monoclinic HfO2 (P21/c), In on Hf's site next to Ta on Hf's site
functional: HSE06
pair binding energy (Fermi level in the middle of the gap, energy cost of separating the pair): 0.31 eV
pair binding energy (Fermi level at the conduction band minimum, energy cost of separating the pair): -0.12 eV
pair binding energy (neutral defects, energy cost of separating the pair): 4.29 eV